Calculated properties

compound & symmetry & system & method & remark & result \\
\hline
4H-CSi & - & nearest-neighbor $\mathrm{B_{Si}}$–$\mathrm{Mg_{Si}}$ pair, lowest-energy configuration for each charge state & DD-r²SCAN & the spin is unsure; not checked against measurements & minimum principal component of the elastic dipole tensor for q = 0 (positive = expansive) -1.0 eV; P$_{2}$ (q = 0), elastic dipole tensor eigenvalue with P$_{1}$ ≤ P$_{2}$ ≤ P$_{3}$ (positive for expansion) 1.4 eV; largest eigenvalue of the defect force-dipole tensor at charge 0 (positive when the defect expands the lattice) 3.8 eV \\
θ-Al$_{2}$O$_{3}$ & C2/m & nearest-neighbor $\mathrm{Ga_{Al}}$–$\mathrm{N_{O}}$ pair, lowest-energy configuration for each charge state & DFT-r2SCAN & not checked against measurements & minimum principal component of the elastic dipole tensor, charge state -1, Fermi level at the valence band maximum (positive for expansion) 6.3 eV; middle eigenvalue of the elastic dipole tensor, charge state -1, E$_{F}$ at the valence band maximum (positive for lattice expansion) 7.5 eV; elastic dipole tensor, max. principal value (q = -1, E$_{F}$ at VBM, > 0 for expansion) 8.5 eV \\